Simulation summary

Crystal  Case  Theory  Remark  Co-Cl distance in the transition state (breaking bond) [Å]  Cl-H distance in the transition state (forming bond) [Å]  Magnitude of the transition state's imaginary frequency (rigid slab) [cm-1]  Net Bader charge on the adsorbate in the transition state [e]  Zero-point correction to the forward barrier [eV]
CoCl2* + H* → CoCl* + HCl* on Si-terminated CoSi2(111) with a H precoverage of 10.8 per nm²  supercell area of 1.12 nm²  rev-vdW-DF2  the layer rearranges into a higher form than its reference, and a lower one may exist; the barrier may be too low, as DFT didn't follow the whole path  2.75  1.41  50  -0.82  -0.06